Calculated properties

Task: estimate the r²SCAN result for Ba2AgO3 (space group Immm).
Answer: formation energy -2.0 eV per atom

Q: What does r²SCAN give for HfSi$_{2}$O$_{6}$ (space group C2/c, No. 15)?
A: The formation energy is -3.3 eV per atom.

Q: What does r²SCAN give for Li$_{2}$HgGeSe$_{4}$ (space group I$\bar{4}$2m, No. 121)?
A: The formation energy is -0.8 eV per atom.

Task: estimate the r²SCAN result for Mg4ZrN4 (space group P-1).
Answer: formation energy -1.1 eV per atom

Task: estimate the r²SCAN result for CaTiAs2 (space group R-3m).
Answer: formation energy -1.2 eV per atom

Q: What does r²SCAN give for LiBeAs (space group P4/nmm, No. 129)?
A: The formation energy is -0.6 eV per atom.

Task: estimate the r²SCAN+rVV10 result for selenium hexafluoride (space group R$\bar{3}$, No. 148).
Answer: formation energy -1.8 eV per atom

Task: estimate the r²SCAN result for Mn$_{2}$Fe$_{3}$Ga$_{3}$ (space group C2/m, No. 12).
Answer: formation energy 0.0 eV per atom

Task: estimate the r²SCAN+rVV10 result for BiMo$_{2}$O$_{7}$(O$_{3}$) (space group P2$_{1}$/m, No. 11).
Answer: formation energy -1.5 eV per atom

Task: estimate the r²SCAN result for SrCo$_{2}$GeN (space group Cmcm, No. 63).
Answer: formation energy -0.4 eV per atom

Q: What does r²SCAN give for Ti3AlB4 (space group Pmmm)?
A: The formation energy is -0.9 eV per atom.

Q: What does r²SCAN give for Zr$_{3}$GaO (space group Cmcm, No. 63)?
A: The formation energy is -1.5 eV per atom.